trigonal HfV₈MoW₂ (P3m1) | TM (remark: doubtful: it includes the strain energy of another functional's geometry) | formation energy referenced to the P3m1 phases of HfV₈W₃ and HfV₈Mo₃ 0.685 meV per atom
MgNi4Ga3 (R-3m), Si substituting for Ga (8-fold site), 1 in 12 | optPBE-vdW | substitution energy -0.12 eV
monoclinic BaNpP₂O₈ (C2/c), neutral O vacancy (site 3 of 4), calculated in a cell of 48 atoms | r²SCAN | net spin magnetisation per cell 12 μ_B | max. atomic spin moment ms 3.069 μ_B
CsBr, (10-10) film, about 13 Å thick, with Rb for the outermost Cs | GGA-PBEsol | mean NN distance 3.441 angstrom | thickness d from the bottommost to the topmost atom 10.14 angstrom | nearest-neighbour separation between a substitutional atom and the host film 3.334 angstrom
monoclinic ordered Ga₀.₂₅Al₀.₇₅Sb (Pm), neutral Al vacancy (site 1 of 3), calculated in a cell of 32 atoms | DFT-LDA | computed width of the largest electronic gap close to EF 0.372 eV | computed occupied-unoccupied gap 0.000 eV
PdIn2 (Fddd), (010) surface, 7.4 Å film | WC | work function φ 4.04 eV
Cu4O3 (I41/amd), W substituting for Cu (4-fold site), 1 in 16 | GGA-PBEsol (remark: doubtful: it relaxed to a cell whose proportions differ from the given one's by over 8%) | density of states N(E) averaged over approximately EF ± 0.4 eV 0.449 states/eV per atom | spin polarization near the Fermi level 4.64 % | net spin magnetisation per cell 0.182 μ_B | max. atomic spin moment ms 0.336 μ_B
(110)-oriented CsCl-type RhZn surface, 18.9 Å thin film | r²SCAN | computed Eg 0.00 eV
hexagonal Co₂Al₅ (P6₃/mmc), neutral antisite Al on the Co sublattice (6-fold site), 28-atom host supercell, Co-rich regime | LAK (remark: doubtful: it includes the strain energy of another functional's geometry) | defect formation energy 3.81 eV
monoclinic Mg₂B (C2/m), substitutional S on the B site, site fraction 1/18 | DFT-LDA | density of states N(E) averaged over approximately EF ± 0.4 eV 0.301 states/eV per atom
tetragonal BaAg₂GaGe (P4/nmm) | DFT-LDA | ΔHf -0.36 eV per atom
half-Heusler MgCuSb, neutral Mg vacancy, 24-atom supercell, referenced to the pure elements | GGA-PBEsol | defect formation energy 1.03 eV
monoclinic Ru₄Co₃Ir₅ (C2) | MACE-MPA-0 (machine-learned potential) | ΔHf 0.04 eV per atom
tetragonal TaW₂Mo₂Si₁₀ (I4/mmm) | SevenNet-0 (machine-learned potential) | bulk elastic modulus 203 GPa
RhPt2Zn (I4/mmm), neutral Pt-on-Zn antisite, 32-atom cell | GGA-PBEsol | density of states N(E) averaged over approximately EF ± 0.4 eV 1.040 states/eV per atom | net spin magnetisation per cell 0.000 μ_B | max. atomic spin moment ms 0.000 μ_B
Ca3Ga4Si2, (110) film, about 8 Å thick (on the ordered crystal's own axes) | vdW-DF-C09 | density of states N(E) averaged over approximately EF ± 0.2 eV 0.506 states/eV per atom